Calculations on rock-salt PuBi with DFT-LDA yield a calculated bandgap of 0.0 eV.

With DFT-LDA, we obtain for La$_{2}$N$_{3}$ (space group P$\bar{3}$m1) a calculated bandgap of 0.0 eV.